DFT results

Q: What does PET-OMat-S (machine-learned potential) give for HfZrO$_{4}$ [P$\bar{4}$m2] (at 12 GPa)?
A: The volume per atom is 10.7 A^3/atom.

Q: What does DFT-PBE give for SnC [P6$_{3}$mc]?
A: The volume per atom is 16.4 A^3/atom.